First-principles data

tetragonal ScYN2 (I4_1/amd, No. 141), (110) surface plane, 16.6 Å film by GGA-PBEsol => CBM depth below vacuum 2.73 eV
Cs2Se, slab cut parallel to the (010) plane, about 10 Å thick, with Tl for the outermost Cs by DFT-LDA => CBM depth below vacuum 2.75 eV
rhombohedral Ag2CaLi2P2 (R-3m, No. 166), (11-20) surface plane, 10.6 Å film by HSE => CBM depth below vacuum 3.78 eV
trigonal FeRaLiF6 (P312, No. 149), (11-20) surface plane, 5.3 Å film by r2SCAN+rVV10 => CBM depth below vacuum 4.34 eV
monoclinic InCuSrS3 (P2_1/m, No. 11), (010) surface plane, 7.8 Å film by r²SCAN => CBM depth below vacuum 3.13 eV
orthorhombic Sn3O4 (Pbam, No. 55), (100) surface plane, 7.3 Å film by vdW-DF-C09 => CBM depth below vacuum 4.33 eV
tetragonal AlInSc2N4 (P4mm, No. 99), (110) surface plane, 6.7 Å film by HSE => CBM depth below vacuum 2.14 eV
rhombohedral YLaP2 (R-3m, No. 166), (10-10) surface plane, 10.6 Å film by HSE => CBM depth below vacuum 3.17 eV
monoclinic HfTlS2F (P2_1/m, No. 11), (010) surface plane, 5.5 Å film by r2SCAN+SOC => CBM depth below vacuum 4.21 eV
rhombohedral NaClF2 (R-3m, No. 166), (10-10) surface plane, 5.4 Å film by GGA-PBEsol => CBM depth below vacuum 4.39 eV
Ca2AlNbO6 (P21/c), (010) surface, 5.4 Å film by GGA-PBEsol => CBM depth below vacuum 1.83 eV
monoclinic Sn3Nb2S10 (C2/m, No. 12), two-dimensional (2D) nanosheet, 1 layer by HSE06+D3(BJ) => CBM depth below vacuum 5.51 eV